{"compound": "Si7C", "space_group": "#156", "system": "under uniaxial strain of +1.6% in the [11-20] direction, other dimensions fixed", "method": "GFN1-xTB (tight binding)", "density of states at the Fermi level [states/eV per atom]": 0.024, "energy relative to the unstrained cell [meV/atom]": 2.010, "uniaxial stress, positive in tension [GPa]": 2.321}
{"compound": "SnS2", "system": "nanosheet, under an in-plane biaxial strain of +2%", "method": "PBE", "ionization energy [eV]": 6.94}
{"compound": "ordered GaTe0.5Se0.5", "space_group": "#123", "method": "r²SCAN", "volume [Å³/atom]": 23.0}
{"compound": "SbNbTe4", "space_group": "Cmmm", "method": "r²SCAN", "remark": "doubtful: it includes the strain energy of another functional's geometry", "energy of formation [eV/atom]": -0.05}
{"compound": "GaAuFe2", "space_group": "#123", "system": "keeping the Re2AuGa lattice", "method": "revPBE", "density of states within about 0.2 eV of the Fermi level [states/eV per atom]": 1.064, "mean Fermi velocity [10⁵ m/s]": 2.563, "spin polarisation near the Fermi level [%]": -66.04, "largest spin moment on one atom [μB]": 2.663}
{"compound": "Hf2ZrNbO8", "space_group": "P-4m2", "system": "+0.5% biaxial strain in the (110) plane", "method": "PBEsol", "strain normal to the (110) plane [%]": -0.247}
{"compound": "InTiZrN", "space_group": "#187", "system": "(0001) plane strained biaxially by -0.75%", "method": "PBE", "lattice constant a [Å]": 3.169, "lattice constant c [Å]": 14.67, "density [g/cm³]": 6.972, "mean distance to the nearest neighbour [Å]": 2.391, "shortest distance from N to its first shell of neighbours [Å]": 2.108, "longest distance from N to its first shell of neighbours [Å]": 2.272}
{"compound": "Ga2Li", "space_group": "#191", "method": "PBE+D3(BJ)", "volume [Å³/atom]": 16.3}
{"compound": "Pt2SrAs2", "space_group": "#129", "method": "PBE", "volume [Å³/atom]": 20.6}
{"compound": "ordered Mg0.5Zn0.5O", "space_group": "#156", "system": "(0001) plane strained biaxially by +2%", "method": "PBE", "static permittivity": 8.3}
{"compound": "Co2Pd", "space_group": "#12", "method": "PBE", "density [g/cm³]": 9.890, "mean distance to the nearest neighbour [Å]": 2.534, "lattice constant a [Å]": 11.22, "lattice constant b [Å]": 2.627, "lattice constant c [Å]": 5.240, "β of the conventional cell [°]": 102.8}
{"compound": "ordered Sn0.3Si0.7", "space_group": "#160", "system": "(0001) plane strained biaxially by -2.4%", "method": "PET-OMat-S (machine-learned potential)", "energy relative to the unstrained cell [meV/atom]": 12.93, "mean in-plane stress, positive in tension [GPa]": -3.631}